Simulation summary

1. AuAsO4 [C2/c], H interstitial defect: r2SCAN with HSE06 band edges emission bandwidth at 300 K for hole capture by a center of charge 0 0.58 eV
2. Cs5Nb2S4Cl9 [Immm], Nb vacancy: r2SCAN+rVV10 with HSE06 band edges (remark: further charges may be stable) emission bandwidth at 300 K for hole capture by a center of charge -2 0.49 eV